formula  symmetry  functional  magnetic moment [μB per atom]
Co₂GaSn  Fm3̄m  r²SCAN  0.38